Calculated properties

According to transition-state theory on optB88-vdW//r2SCAN+rVV10, the reaction MoOCl4 → MoOCl3* + Cl* at a full inhibitor layer of butylphosphonic acid (bound by BuPO3H2 → PC4H10O3* + ½ H2; 5.4 per nm²) on clean tungsten (110) surface (1.48 nm² cell, gas at 10 Pa) (remark: not checked against measurements; each molecule is taken to wait as the bound ion; from a constrained structure, not a true saddle; the adsorbed precursor is ionized, so this holds only at about one per cell; the inhibitors move aside, over an unknown barrier; the top may be a constrained point on the way into the layer; with estimated vibrations) has an Arrhenius activation energy referenced to the adsorbed state at 400 °C of 1.61 eV, a base-10 logarithm of the unimolecular rate constant from the adsorbed state in s⁻¹ at 400 °C of 0.1 and a log10 of the forward turnover frequency in s⁻¹ at 400 °C, neglecting the reverse reaction of 0.1.

According to transition-state theory on optB88-vdW//r2SCAN+rVV10, the reaction HfCl4 → HfCl3* + Cl* on bare Cu(111) (0.88 nm² cell, gas at 10 Pa) (remark: r2SCAN+rVV10 missed its lab check on sticking probabilities) has an Arrhenius activation energy referenced to the adsorbed state at 250 °C of 0.08 eV, a base-10 logarithm of the unimolecular rate constant from the adsorbed state in s⁻¹ at 250 °C of 12.1, a lg(k_rev/s⁻¹), T = 250 °C of 11.6 and a log10 of the forward turnover frequency in s⁻¹ at 250 °C, neglecting the reverse reaction of 4.1.

According to transition-state theory on r2SCAN+rVV10, the reaction RuCp2 → C10H9Ru* + H* (by C-H scission; RuCp2 = bis(cyclopentadienyl)ruthenium) at a full inhibitor layer of butylphosphonic acid (bound by BuPO3H2 → PC4H10O3* + ½ H2; 5.7 per nm²), less one molecule per cell, on clean ruthenium (0001) surface (1.57 nm² cell, gas at 10 Pa) (remark: not checked against measurements; an unconfirmed saddle; the reference layer relaxed to a lower form; the top may be a constrained point on the way into the layer; with estimated vibrations) has an Arrhenius activation energy referenced to the adsorbed state at 250 °C of 1.76 eV, a log10 of the prefactor of the reaction from the adsorbed state in s⁻¹ at 250 °C of 12.1, a base-10 logarithm of the unimolecular rate constant from the adsorbed state in s⁻¹ at 250 °C of -4.9, a lg(k_rev/s⁻¹), T = 250 °C of 10.4 and a log10 of the probability of reaction per gas-surface collision at 250 °C of -17.2.

According to transition-state theory on r2SCAN+rVV10, the reaction O-H* + Ti(NMe2)4 → O-Ti(NMe2)3* + HNMe2 (Ti(NMe2)4 = tetrakis(dimethylamido)titanium) at a full inhibitor layer of aniline (bound by aniline + OH* → C6H6N* + H2O; 2.7 per nm²) on a-TiO2 (4.1 OH/nm²) (1.46 nm² cell, gas at 10 Pa) (remark: not checked against measurements; one patch of a glass that a learned potential made; the top may be a constrained point on the way into the layer; with estimated vibrations) has an Arrhenius activation energy referenced to the adsorbed state at 250 °C of 0.36 eV, a log10 of the prefactor of the reaction from the adsorbed state in s⁻¹ at 250 °C of 8.1, a base-10 logarithm of the unimolecular rate constant from the adsorbed state in s⁻¹ at 250 °C of 4.6 and a log10 of the probability of reaction per gas-surface collision at 250 °C of -4.4.

At the transition-state theory on rev-vdW-DF2//r2SCAN+rVV10 level, the reaction O-H* + butanal → O-(butanal·H)* on a-SiO2 (4.1 OH/nm²) (1.45 nm² cell, gas at 10 Pa) (remark: this method missed its lab check on sticking probabilities; one patch of a glass that a learned potential made; the slab has a lower form) shows an Arrhenius activation energy referenced to the adsorbed state at 250 °C of 1.09 eV, a base-10 logarithm of the unimolecular rate constant from the adsorbed state in s⁻¹ at 250 °C of 1.9, a lg(k_rev/s⁻¹), T = 250 °C of 7.6 and a log10 of the forward turnover frequency in s⁻¹ at 250 °C, neglecting the reverse reaction of -1.7.

At the transition-state theory on r2SCAN+rVV10 level, the reaction O-H* + Mo(MeCp)(CO)2(NO) → O-Mo(CO)2(NO)* + MeCpH (Mo(MeCp)(CO)2(NO) = dicarbonyl(methylcyclopentadienyl)(nitrosyl)molybdenum) on β-Si3N4(0001) with 6.0 × 10¹⁴ cm⁻² OH and 6.0 × 10¹⁴ cm⁻² NH (1.50 nm² cell, gas at 10 Pa) (remark: this method missed its lab check on sticking probabilities; a higher saddle may lie on the way; an unconfirmed saddle; the slab has a lower form) shows an Arrhenius activation energy referenced to the adsorbed state at 250 °C of 1.44 eV, a log10 of the prefactor of the reaction from the adsorbed state in s⁻¹ at 250 °C of 12.1, a base-10 logarithm of the unimolecular rate constant from the adsorbed state in s⁻¹ at 250 °C of -1.8 and a log10 of the probability of reaction per gas-surface collision at 250 °C of -12.8.

According to transition-state theory on rev-vdW-DF2//r2SCAN+rVV10, the reaction Si-H* + Hf(MeCp)2Me(OMe) → Si-Hf(MeCp)2(OMe)* + CH4 (Hf(MeCp)2Me(OMe) = methoxo(methyl)bis(methylcyclopentadienyl)hafnium) on silicon (100) surface, 2×1 dimer reconstruction, with one hydrogen atom on each dimer atom (1.18 nm² cell, gas at 10 Pa) (remark: this method missed its lab check on sticking probabilities; with estimated vibrations) has an Arrhenius activation energy referenced to the adsorbed state at 250 °C of 1.29 eV, a base-10 logarithm of the unimolecular rate constant from the adsorbed state in s⁻¹ at 250 °C of 0.8, a lg(k_rev/s⁻¹), T = 250 °C of 1.4 and a log10 of the probability of reaction per gas-surface collision at 250 °C of -12.5.

At the transition-state theory on rev-vdW-DF2//r2SCAN+rVV10 level, the reaction O-H* + Ru(cymene)(chd) → O-Ru(chd)(cymene·H)* (Ru(cymene)(chd) = (1,3-cyclohexadiene)(p-cymene)ruthenium) on OH-terminated a-WO3 (4.1 OH/nm²) as a model for tungsten native oxide (1.46 nm² cell, gas at 10 Pa) (remark: this method missed its lab check on sticking probabilities; a lower path may exist; an electron probably moves on adsorption; one patch of a glass that a learned potential made; the adsorbed molecule is an ion) shows an Arrhenius activation energy referenced to the adsorbed state at 250 °C of 1.71 eV, a base-10 logarithm of the unimolecular rate constant from the adsorbed state in s⁻¹ at 250 °C of -3.0 and a log10 of the forward turnover frequency in s⁻¹ at 250 °C, neglecting the reverse reaction of -8.9.

According to transition-state theory on optB88-vdW//r2SCAN+rVV10, the reaction OH* + Hacac → acac* + H2O (Hacac = acetylacetone (enol)) on a-HfO2 (6.7 OH/nm²) (1.19 nm² cell, gas at 10 Pa) (remark: r2SCAN+rVV10 missed its lab check on sticking probabilities; one patch of a glass that a learned potential made) has an Arrhenius activation energy referenced to the adsorbed state at 250 °C of 0.41 eV, a base-10 logarithm of the unimolecular rate constant from the adsorbed state in s⁻¹ at 250 °C of 8.9, a lg(k_rev/s⁻¹), T = 250 °C of 10.6 and a log10 of the probability of reaction per gas-surface collision at 250 °C of 0.0.

At the transition-state theory on ωB97M-V//r2SCAN+rVV10 level, the reaction Ru(dmbd)(CO)3 → Ru(dmbd)(CO)2* + CO (Ru(dmbd)(CO)3 = tricarbonyl(2,3-dimethylbutadiene)ruthenium) on hydroxylated m-ZrO2(-111) with 4.5 × 10¹⁴ bridging OH/cm² (1.33 nm² cell, gas at 10 Pa) (remark: r2SCAN+rVV10 missed its lab check on sticking probabilities) shows an Arrhenius activation energy referenced to the adsorbed state at 250 °C of 1.46 eV, a base-10 logarithm of the unimolecular rate constant from the adsorbed state in s⁻¹ at 250 °C of -2.1, a lg(k_rev/s⁻¹), T = 250 °C of 9.4 and a log10 of the probability of reaction per gas-surface collision at 250 °C of -11.2.

At the transition-state theory on optB88-vdW//r2SCAN+rVV10 level, the reaction pyrrole → C4H4N* + H* (by C-H scission, on the surface's metal atoms) on clean (100)-oriented TiN surface (1.16 nm² cell, gas at 10 Pa) (remark: r2SCAN+rVV10 missed its lab check on sticking probabilities; with estimated vibrations) shows an Arrhenius activation energy referenced to the adsorbed state at 250 °C of 1.54 eV, a base-10 logarithm of the unimolecular rate constant from the adsorbed state in s⁻¹ at 250 °C of -2.1, a lg(k_rev/s⁻¹), T = 250 °C of 5.3 and a log10 of the probability of reaction per gas-surface collision at 250 °C of -11.8.

According to transition-state theory on optB88-vdW//r2SCAN+rVV10, the reaction [C3H7O]* + MoCl5 → Cl* + [C3H7O]MoCl4 at a full inhibitor layer of isopropanol (bound by iPrOH + OH* → C3H7O* + H2O; 3.6 per nm²), less one molecule per cell, on a-Al2O3 (7.2 OH/nm²) (1.11 nm² cell, gas at 10 Pa) (remark: not checked against measurements; an unconfirmed saddle; one patch of a glass that a learned potential made; the slab has a lower form; with estimated vibrations) has an Arrhenius activation energy referenced to the adsorbed state at 400 °C of 0.22 eV, a base-10 logarithm of the unimolecular rate constant from the adsorbed state in s⁻¹ at 400 °C of 11.6, a lg(k_rev/s⁻¹), T = 400 °C of 8.2 and a log10 of the probability of reaction per gas-surface collision at 400 °C of -0.4.

According to transition-state theory on optB88-vdW//r2SCAN+rVV10, the reaction AlEt3 → AlEt2* + Et* (AlEt3 = triethylaluminium) at a full inhibitor layer of (dimethylamino)trimethylsilane (bound by SiMe3(NMe2) → SiC5H14N* + ½ H2; 2.0 per nm²) on clean molybdenum (110) surface (1.54 nm² cell, gas at 10 Pa) (remark: not checked against measurements; the inhibitors move aside, over an unknown barrier; with estimated vibrations) has an Arrhenius activation energy referenced to the adsorbed state at 250 °C of 0.23 eV, a base-10 logarithm of the unimolecular rate constant from the adsorbed state in s⁻¹ at 250 °C of 10.8, a lg(k_rev/s⁻¹), T = 250 °C of 4.4 and a log10 of the probability of reaction per gas-surface collision at 250 °C of -2.7.

At the transition-state theory on r2SCAN+rVV10 level, the reaction [C2H5O]* + Ru(EtCp)2 → EtCp* + [C2H5O]Ru(EtCp) (Ru(EtCp)2 = bis(ethylcyclopentadienyl)ruthenium) at a full inhibitor layer of ethanol (bound by EtOH + OH* → C2H5O* + H2O; 4.7 per nm²) on a-Ta2O5 (4.7 OH/nm²) (1.27 nm² cell, gas at 10 Pa) (remark: not checked against measurements; from a constrained structure, not a true saddle; one patch of a glass that a learned potential made; the products lie above the transition state; the slab has a lower form; with estimated vibrations) shows an Arrhenius activation energy referenced to the adsorbed state at 250 °C of 2.69 eV, a log10 of the prefactor of the reaction from the adsorbed state in s⁻¹ at 250 °C of 12.0, a base-10 logarithm of the unimolecular rate constant from the adsorbed state in s⁻¹ at 250 °C of -13.9 and a log10 of the probability of reaction per gas-surface collision at 250 °C of -27.1.

According to transition-state theory on r2SCAN+rVV10, the reaction N-H* + Ru(EtCp)2 → N-Ru(EtCp)* + EtCpH (Ru(EtCp)2 = bis(ethylcyclopentadienyl)ruthenium) on amorphous Si2N2O with 1.7 NH2, 3.4 OH and 3.4 NH per nm² (1.18 nm² cell, gas at 10 Pa) (remark: this method missed its lab check on sticking probabilities; its edge-sharing tetrahedra may be unusually reactive; one patch of a glass that a learned potential made; the slab has a lower form; with estimated vibrations) has an Arrhenius activation energy referenced to the adsorbed state at 250 °C of 2.09 eV, a log10 of the prefactor of the reaction from the adsorbed state in s⁻¹ at 250 °C of 12.0, a base-10 logarithm of the unimolecular rate constant from the adsorbed state in s⁻¹ at 250 °C of -8.1, a lg(k_rev/s⁻¹), T = 250 °C of 8.5 and a log10 of the probability of reaction per gas-surface collision at 250 °C of -19.2.